First-principles data

| formula | space group | theory | result |
|---|---|---|---|
| SrMn3(CO3)4 | R32 | r²SCAN+U | hole mass (in the ab plane) 7.5 m_e; hole mass (along c) 6.4 m_e |
| Tl₂UCl₆ | C2/m | r²SCAN+U | hole mass (along a) 8.2 m_e; hole mass (along b) 9.7 m_e |